Simulation summary

crystal & space group & functional & remark & result \\
\hline
AcNi2Si2 & C2/c & r²SCAN, from the Fermi surface & - & average unscreened plasma frequency 3.40 eV \\
CaMg14MnO16 & P4/mmm & r²SCAN+U & - & theoretical E$_{gap}$ 3.31 eV \\
Mg$_{3}$GeN$_{3}$ & R-3 & DFT (r2SCAN) & - & formation enthalpy -0.68 eV/atom \\
Sc2Hf3N4 & P-3m1 & DFT (r2SCAN) & - & calculated density 9.84 g/cm3; signed distance to the hull of all other phases (positive above) 11 meV per atom; E$_{coh}$ per atom 7.03 eV/atom; D(E$_{F}$) 0.34 per eV per atom \\
Sn$_{3}$WO$_{6}$ & R-3 & DFT (r2SCAN) & without LO-TO splitting & top zone-centre optical mode 748 1/cm \\
Mg2GaCr3S8 & R-3m & Boltzmann equation in r²SCAN & - & r2SCAN BTE coherent share of κ$_{lat}$ at 300 K 2.58 %; mean relative spectral width of the phonon modes at 300 K from Boltzmann transport theory at the r²SCAN level 0.86 % \\
Cs$_{4}$ZnP$_{2}$ & R-3m & r²SCAN+U & - & K$_{0}$ 14 GPa \\
Nb$_{2}$O$_{2}$(Se$_{2}$O$_{5}$)(SeO$_{3}$)$_{2}$(011) surface & Pc & DFT (r2SCAN) & - & E$_{surf}$ 0.48 J/m2 \\